SnBiSbS4, nanosheet, two monolayers stacked with a 180° twist, sulfur above deeper-lying sulfur | PBE0@PBE | calculated energy band gap: 1.52 eV
Sb2SeTe2, nanosheet | PBE+D3 (remark: doubtful) | ionization potential (IP): 4.71 eV